Computed values

monoclinic ZrO2 [P21/c], La on Zr's site next to Nb on Zr's site, charge -1, spin 1/2, about C1 symmetry, nucleus: Zr with 7 O at 2.06 to 2.27 Å, 3.4 Å from the atom with the most spin by hybrid DFT (HSE06) (remark: hardly checked against measurements for such a metal; the isotropic part is numerically unsure by about 3 MHz; the isotropic part lacks core polarization) → a_iso(⁹¹Zr) -10.8 MHz